Simulation summary

crystal	space group	case	functional	remark	result
(100)-oriented Ru3 W1 surface	I4/mmm, no. 139	5.7-Å-thick slab	r²SCAN	-	density of states within about 0.2 eV of the Fermi level 1.107 states/eV per atom
Al3 Ga1 Sb4	Cc, no. 9	point defect Zn(Al) (site 1 of 3), 1-in-12 replacement	BLYP	doubtful: it includes the strain energy of another functional's geometry	substitution energy 0.8 eV
Al6 Co2 Ni3 Rh1	Amm2, no. 38	point defect Pd(Co) (site 2 of 2), 1-in-4 replacement	r²SCAN+rVV10	-	substitution energy -0.7 eV
Fe4 Mn3	C2/m, no. 12	-	GGA-PBEsol	-	volume 11 Å³ per atom
As1 In4 N1 P2	P1, no. 1	point defect Pb(In) (site 3 of 4), 1-in-16 replacement	AM05	doubtful: the moment doesn't fit the electron count, so bands are partly filled on this k-mesh	net spin moment of the cell 0.567 μB; largest spin moment on one atom 0.080 μB
(100)-oriented Co1 Ge2 Ru1 Sr1 surface	I-4m2, no. 119	4.1-Å-thick slab	GGA-PBEsol	doubtful: this method may have relaxed the cell to another structure than the given one	work function 3.9 eV
H6 Ir1 La1	R-3m, no. 166	point defect Ce(La), 1-in-4 replacement	HSE	doubtful	calculated widest gap near the Fermi level 3.297 eV; net spin moment of the cell 1 μB; largest spin moment on one atom 0.976 μB
(001)-oriented In1 O4 Ru1 surface	P2/c, no. 13	7.8-Å-thick slab	HSE	not the ground state	surface energy 1.4 J/m²
Sr4O3F2	C2/m	(010) surface, 5.4 Å film	r²SCAN	-	ionization potential 3.3 eV
Nb3 S6 Sn1	P6322, no. 182	point defect Ta(Nb) (site 2 of 2), 1-in-12 replacement	SG4	doubtful: it includes the strain energy of another functional's geometry	substitution energy 0.1 eV
Ti8In2N4SeS	Imm2	-	BEEF-vdW	doubtful: it includes the strain energy of another functional's geometry	formation energy -1.2 eV per atom
Cd3 Pb1 S3 Se1	Cm, no. 8	-	HSE	-	calculated widest gap near the Fermi level 1.327 eV; calculated gap between filled and empty levels 1.327 eV
(100)-oriented Ag1 W1 surface	Cmme, no. 67	7.9-Å-thick slab	r²SCAN	-	density of states within about 0.2 eV of the Fermi level 0.419 states/eV per atom
F8 Sn1 Sr2	C2/m, no. 12	point defect Nb(Sn), 1-in-4 replacement	r²SCAN	-	net spin moment of the cell 1 μB
Nb2RhCo2	P4/mbm	(100) surface, 10.1 Å film	r²SCAN	-	surface energy 2.9 J/m²
Al1 Co1 Mn1 Pt1	F-43m, no. 216	-	r²SCAN	-	density of states within about 0.4 eV of the Fermi level 0.241 states/eV per atom; spin polarisation near the Fermi level 51.71 %; largest spin moment on one atom 3.623 μB